Simulation summary

Crystal  Symmetry  System  Theory  Strain-induced change in total energy [meV/atom]  Uniaxial stress (tension positive) [GPa]
SnGaSrH  P3m1  +4.5% strain along [0001], no Poisson relaxation  PBE+D3  6.924  2.163